Simulation summary

| formula | system | method | remark | result |
|---|---|---|---|---|
| dehydrated amorphous SiO2 surface exposing strained silicon atoms and bearing 1.4 free OH groups per square nanometer | Hf atom (bonded to 4 O, and to O of the surface) of intact adsorbed Hf(OMe)4, coverage 0.69 per nm² | r²SCAN+rVV10 | one small patch, and a learned potential made the glass; the surface is metastable, as it has a lower form; at best metastable, as a reacted form is lower | Hf-O bond length (min) 1.90 angstrom; Hf-O bond length (max) 2.14 angstrom; Hf–O(surf) bond length 2.07 angstrom; perpendicular height above the outermost heavy atom of the adsorbate-free substrate 1.3 angstrom |
| amorphous HfO2 surface at a coverage of 6.7 F atoms per nm² | surface Hf atom (bonded to 6 O and F; 3.5 Å below the surface's top heavy atom; one of 2 alike) | r²SCAN+rVV10 | one small patch, and a learned potential made the glass; the surface is metastable, as it has a lower form | Hf-O bond length (min) 2.05 angstrom; Hf-O bond length (max) 2.34 angstrom; Hf-F bond distance 2.09 angstrom |